Calculated properties

We ran ωB97X-D3(BJ) on gaseous HfPhCl3⁻ (doublet, anion of: trichloro(phenyl)hafnium) and found that its Hirshfeld partial charge on hafnium is 0.42 e, its Hirshfeld charge on the phenyl ligand is -0.46 e, its lowest Hirshfeld partial charge on any Cl atom is -0.34 e, its maximum Hirshfeld atomic charge q_max(Cl) is -0.31 e, its Hf Hirshfeld spin population is 0.80 and its Hirshfeld spin population on the phenyl ligand is 0.09.

When gaseous HfCp2Br (name: bromobis(cyclopentadienyl)hafnium) is calculated with ωB97X-D3(BJ), the Hirshfeld partial charge on hafnium is 0.38 e, the net Hirshfeld charge per cyclopentadienyl (Cp) ligand is -0.05 e, the Hirshfeld partial charge on bromine is -0.28 e, the Hf Hirshfeld spin population is 0.73, the Hirshfeld spin population on each cyclopentadienyl ligand is 0.13 and the Br Hirshfeld spin population is 0.01.

When gaseous HfCl3(NCO) (name: trichloro(isocyanato)hafnium) is calculated with ωB97X-D3(BJ), the Hirshfeld partial charge on hafnium is 0.75 e, the net charge on each Cl atom from Hirshfeld population analysis is -0.17 e and the Hirshfeld charge on the isocyanato ligand is -0.23 e.

We ran ωB97X-D3(BJ) on gaseous Hf(OEt)2⁺ (doublet, cation of: diethoxohafnium) and found that its Hirshfeld partial charge on hafnium is 1.04 e, its Hirshfeld charge on each ethoxo ligand is -0.02 e, its Hf Hirshfeld spin population is 0.97 and its Hirshfeld spin population on each ethoxo ligand is 0.01.